Simulation summary

Compound & System & Theory & Result \\
\hline
gallium-doped Hf$_{0.5}$Zr$_{0.5}$O$_{2}$ in the polar Pca2_1 phase, Ga on 6.25% of cation sites with compensating V_O on 1.56% of O sites & epitaxially strained to the (001) plane of the polar phase at +2% biaxial strain, in its own lowest-energy orientation, single Hf$_{15}$Zr$_{15}$Ga$_{2}$O$_{63}$ SQS & r2SCAN+rVV10 & mean Bader charge on Ga atoms 2.00 e; mean Bader charge on Hf atoms 2.73 e; mean Bader charge on Zr atoms 2.69 e; mean Bader charge on O atoms -1.35 e \\
gallium-doped ZrO$_{2}$ in the polar Pca2_1 phase, Ga on 6.25% of cation sites with compensating V_O on 1.56% of O sites & (001)-oriented film at +2% biaxial strain, single Zr$_{30}$Ga$_{2}$O$_{63}$ special quasirandom structure & r2SCAN+rVV10 & mean Bader charge on Ga atoms 1.99 e; mean Bader charge on Zr atoms 2.69 e; mean Bader charge on O atoms -1.34 e \\